compound; symmetry; system; theory; work function [eV]
NbSi; Cmcm; (112) surface; r²SCAN; 4.14
RbTl2Sn2(001); No. 139; -; r2SCAN+rVV10; 3.04
ZrFeCo; Imma; (121) surface; r²SCAN; 3.87
Sc6Ni5(001); No. 71; no spin; r²SCAN; 3.07
V2B(312); No. 140; -; r²SCAN; 4.07
BaRhCd(013); No. 62; -; r²SCAN; 2.68
MnPd3Ge2(111); No. 62; -; r²SCAN; 4.43
Sc3PS2; Immm; (103) surface; r²SCAN; 3.02
Nb2Rh5; Cmmm; (131) surface; r²SCAN; 4.43
KCu3Te3; R-3; (0001) surface; r²SCAN; 1.54
UIr3B2(21-31); No. 191; -; r²SCAN; 4.24
Fe7Pt6(20-25); No. 166; -; r²SCAN; 4.68
Zr2CN(10-14); No. 166; -; r²SCAN; 2.75
KIr2O6(10-12); No. 162; -; r²SCAN; 5.26
Y2MgGa2; P4/mbm; (310) surface; r²SCAN; 3.67
Ce3Sn(111); No. 221; -; r²SCAN; 3.15
ZrGe2; Cmcm; (021) surface; GGA-PBEsol; 4.61
ScRh4In3(100); No. 139; -; r2SCAN+rVV10; 4.63
MoSi2-type Hf2Cu(102); No. 139; -; r²SCAN; 3.98
BaNbS3; P63/mmc; (11-20) surface; r²SCAN; 4.18
Zr4FePt; I422; (112) surface; r²SCAN; 3.77
SrZnSb2(410); No. 62; -; r2SCAN+rVV10; 3.83
Nb2O3; C2/c; (201) surface; r²SCAN; 4.49
HfSb; Cmcm; (041) surface; r2SCAN+rVV10; 4.35